Calculated properties

Compound, Case, Functional, Remark, Shortest adsorbate-to-substrate O–Ru bond distance [Å], Maximum C-H bond length within the adsorbate [Å], C–O bond length in the adsorbate [Å], O–H bond length in the adsorbate [Å]
CH3OH(ads) on Ru(10-15) at a preadsorbed TMM coverage of 2.2 nm⁻², "1.35 nm² cell, tmm: trimethylenemethane", rev-vdW-DF2, the layer rearranges into a lower form than its reference; the layer has a lower arrangement that the search missed; the search may have missed a lower arrangement of the layer, 2.29, 1.11, 1.44, 1.00